With r2SCAN ΔSCF on r2SCAN+rVV10 geometries, we obtain for a C atom (bonded to H, 2 C and La; one of 12 alike) of intact adsorbed La(iPrCp)3 on hydroxylated α-cristobalite SiO2(101) (single silanols, 4.9 OH/nm²) (coverage 0.61 per nm²) (remark: not checked against measurements; less sure, as electrons probably drifted into a level that the hole pulls down) a core-level C 1s binding-energy shift (relative to C bonded to H, 2 C and La in gaseous La(iPrCp)3, a mean over 12 such atoms) of -0.40 eV and a final-state (screening) part of the C 1s shift (relative to C bonded to H, 2 C and La in gaseous La(iPrCp)3, a mean over 12 such atoms) of -0.57 eV.